Calculated properties

| formula | symmetry | theory | result |
|---|---|---|---|
| Fe$_2$MnPt | Fm$\bar{3}$m | SevenNet-l3i5 (machine-learned potential) | average volume per atom 12.7 Å³ per atom |
| SnSiO4 | P321 | RS-DDH | theoretical electronic band gap 6.09 eV |